PBEsol ΔSCF on r²SCAN+rVV10 geometries run on hydroxylated m-HfO2(001) at a bridging OH coverage of 7.6 nm⁻², surface Hf atom (bonded to 6 O, and to N of the adsorbate; 0.9 Å below the adsorbate-free surface's top heavy atom) beside the adsorbed product of the step O-H* + O-Hf(NMe2)3* → (O)2Hf(NMe2)2* + HNMe2 (earlier: Hf(NMe2)4 binds at O-H and loses NMe2 as HNMe2), coverage 0.95 × 10¹⁴ cm⁻² (remark: its lab check passed, but had no case like this; its calibration, in a metal, may not carry over; the product may have lower forms; less sure for a transition metal in a compound) finished: core-level Hf 4f7/2 binding energy (from the vacuum level of the adsorbate-free surface, calibrated to one measured line) = 20.95 eV